Computed values

We ran HISS on Ag2Ge4O9 (space group Pca2_1) and found that its volume is 12.4 Å³/atom.

We ran HSE on a nanosheet of ZrNI and found that its conduction band minimum below the vacuum level is 3.55 eV.